Computed values

DFT-r2SCAN run on La2PdZn3Ga4 (P-4m2) finished: elastic constant C11 = 141 GPa, elastic constant C12 = 39.5 GPa, elastic constant C13 = 71.2 GPa, elastic constant C33 = 124 GPa, elastic constant C44 = 48.3 GPa, elastic constant C66 = 39.5 GPa
r2SCAN+rVV10 run on SrSnSe₂ (Pmn2₁) finished: Sn 5s electron count per atom (filled states) = 1.9, occupied Sn 5s band center relative to the valence band maximum = -5.96 eV, Sn 5p electron count per atom (filled states) = 1.7, Se 4p electron count per atom (filled states) = 5.0, occupied Se 4p band center relative to the valence band maximum = -2.71 eV
DFT-r2SCAN run on Sr4Pd3Sn (Pmm2) finished: imaginary part of the interband dielectric function at 0.5 eV = 40, imaginary part of the interband dielectric function at 0.75 eV = 28, imaginary part of the interband dielectric function at 1 eV = 17, imaginary part of the interband dielectric function at 1.25 eV = 14, imaginary part of the interband dielectric function at 1.5 eV = 14, imaginary part of the interband dielectric function at 2 eV = 11
DFT-r2SCAN run on Sc₆InS₄ (Cmcm) finished: real dielectric function ε1(633 nm) = -5.7, imaginary part of the dielectric constant at a wavelength of 633 nm = 12
DFT-r2SCAN run on BaMg₂Si (P4/nmm) finished: plasma energy = 2.57 eV, root-mean-square Fermi velocity = 5.63 ×10⁵ m/s, ρ0 × λ = 44.3 ×10⁻¹⁶ Ω m², ħω_p,min = 1.11 eV, maximum plasma energy ħω_p = 3.05 eV, resistivity scaling figure of merit ρλ for the best axis = 31.5 ×10⁻¹⁶ Ω m²
DFT-r2SCAN run on La₃Ag₄Zn₄ (Immm) finished: orbital-resolved DOS at EF for La 5d (eV⁻¹ per La atom) = 1.51, orbital-resolved DOS at EF for La 4f (eV⁻¹ per La atom) = 0.16, orbital-resolved DOS at EF for Ag 4d (eV⁻¹ per Ag atom) = 0.051, orbital-resolved DOS at EF for Zn 3d (eV⁻¹ per Zn atom) = 0.011
DFT-r2SCAN run on MgCuGa₂ (R3m) finished: dNN(Cu–Ga) = 2.44 angstrom, dNN(Mg–Cu) = 2.64 angstrom
r2SCAN shifted to the HSE06 gap run on Cs2RbIrO6 (Fm-3m) finished: refractive index n (λ → ∞) = 2.40, optical permittivity ε_opt = 5.76, n at 589 nm = 2.71, threshold energy for direct absorption of 1 per micrometer = 1.81 eV, calculated onset energy in excess of the band gap Eg = 0.25 eV, threshold energy for direct absorption of 10 per micrometer = 2.06 eV
DFT-r2SCAN run on Cu2SnSeS2 (Cmc21) finished: imaginary part of the interband dielectric function at 0.5 eV = 4.4, imaginary part of the interband dielectric function at 0.75 eV = 4.6, imaginary part of the interband dielectric function at 1 eV = 6.5, imaginary part of the interband dielectric function at 1.25 eV = 6.5, imaginary part of the interband dielectric function at 1.5 eV = 6.6, imaginary part of the interband dielectric function at 2 eV = 8.5
DFT-r2SCAN run on PuB6 (Pm-3m) finished: imaginary part of the interband dielectric function at 0.5 eV = 17, imaginary part of the interband dielectric function at 0.75 eV = 15, imaginary part of the interband dielectric function at 1 eV = 26, imaginary part of the interband dielectric function at 1.25 eV = 18, imaginary part of the interband dielectric function at 1.5 eV = 20, imaginary part of the interband dielectric function at 2 eV = 8.9
DFT-r2SCAN run on MnRh₂Al₈ (Immm) finished: largest local spin moment inside an integration sphere = 2.56 μB
DFT-r2SCAN run on TiP2 (Pnma) finished: Ti-site Vzz = -1.80 ×10²¹ V/m², Ti-site field-gradient asymmetry parameter = 0.36, modulus of the titanium nuclear quadrupole coupling e²Qq/h = 10.8 MHz, highest zero-field quadrupole resonance frequency of the Ti nuclei = 2.28 MHz
DFT-r2SCAN run on Au₈Al (I4/mmm) finished: elastic constant C11 = 173 GPa, elastic constant C12 = 137 GPa, elastic constant C13 = 148 GPa, elastic constant C33 = 163 GPa, elastic constant C44 = 26.2 GPa, elastic constant C66 = 12.1 GPa
DFT-r2SCAN run on ScMgSi (Pnma) finished: magnetization = 0.064 T, spin polarisation P(EF) = 9 %
r2SCAN+rVV10 run on americium(II) iodide (P2₁/c) finished: formation energy per atom = -1.62 eV/atom
DFT-r2SCAN run on SrCuAuSi₂ (I4̄m2) finished: absorptive part ε2 of the interband dielectric function averaged from 800 to 2500 nm = 17
r2SCAN+U run on Mg₂ZnNpO₆ (R3) finished: E_above_hull = 50 meV atom⁻¹, density = 6.50 g/cm^3
DFT-HSE06 run on Li₂ThP₂ (P3̄m1) finished: calculated band gap = 1.72 eV
DFT-r2SCAN run on TiMnC (P-62m) finished: resistivity–mean free path product along the worst axis = 53.4 ×10⁻¹⁶ Ω m²
DFT-r2SCAN run on Ca₅Ga₂Al₃Sn (P6̄m2) finished: shear modulus μ = 30.2 GPa, Young's modulus (Y) = 74.9 GPa, negative ratio of transverse to axial strain = 0.24, density = 3.32 g/cm^3, incompressibility K = 47.5 GPa, elastic anisotropy index Aᵁ = 0.03
r2SCAN+rVV10 run on Cd₂GeSiAs₄ (I4̄) finished: shear modulus μ = 32.5 GPa, Young's modulus (Y) = 84.0 GPa, negative ratio of transverse to axial strain = 0.29, density = 5.34 g/cm^3, incompressibility K = 67.2 GPa, elastic anisotropy index Aᵁ = 0.75
DFT-r2SCAN run on Ag₅In₂ (Cccm) finished: resistivity–mean free path product along the worst axis = 12.5 ×10⁻¹⁶ Ω m²
DFT-r2SCAN run on Na2PtF6 (P42/mnm) finished: dNN(Pt–F) = 1.95 angstrom, dNN(Na–F) = 2.24 angstrom
r2SCAN+rVV10 run on Pr₂BiN (P4/nmm) finished: imaginary part of the interband dielectric function at 0.5 eV = 11, imaginary part of the interband dielectric function at 0.75 eV = 9.4, imaginary part of the interband dielectric function at 1 eV = 9.4, imaginary part of the interband dielectric function at 1.25 eV = 8.9, imaginary part of the interband dielectric function at 1.5 eV = 8.3, imaginary part of the interband dielectric function at 2 eV = 9.4
r2SCAN+rVV10 run on monoclinic MnSb₂S₄ finished: energy separation to the next valence band of the same spin = 0.09 eV
DFT-r2SCAN run on Mg₄Pd₂Sn₃ (C2/m) finished: resistivity–mean free path product along the worst axis = 16.5 ×10⁻¹⁶ Ω m²
DFT-r2SCAN run on Dy₅NiPb₃ (P6₃/mcm) finished: DOS at the Fermi level = 0.75 per eV per atom
r2SCAN+rVV10 run on Sr₃CaY₃Se₈ (R3̄m) finished: ⟨q_Bader⟩(Sr) = 1.47 e, ⟨q_Bader⟩(Ca) = 1.47 e, ⟨q_Bader⟩(Y) = 1.91 e, ⟨q_Bader⟩(Se) = -1.45 e
DFT-r2SCAN run on Sr2Ga3 (Fdd2) finished: resistivity–mean free path product along the worst axis = 39.0 ×10⁻¹⁶ Ω m²
DFT-r2SCAN run on TaCo₄Au (F4̄3m) finished: imaginary part of the interband dielectric function at 0.5 eV = 95, imaginary part of the interband dielectric function at 0.75 eV = 56, imaginary part of the interband dielectric function at 1 eV = 47, imaginary part of the interband dielectric function at 1.25 eV = 38, imaginary part of the interband dielectric function at 1.5 eV = 28, imaginary part of the interband dielectric function at 2 eV = 22
r2SCAN+rVV10 run on C₆H₁₈N₂O₆S₂Zn (C2/c) finished: incompressibility = 20 GPa
r2SCAN+rVV10 run on (O₂)AuF₆ (P1̄) finished: electron DOS effective mass = 8.8 m_e, Nc at 300 K = 6.6e+20 cm⁻³, separation between the lowest conduction band and the next one of the same spin = 2.15 eV, separation between the spin-up and spin-down conduction band minima = 0.67 eV, mh = 5.0 m_e, effective hole mass for density of states calculations = 5.1 m_e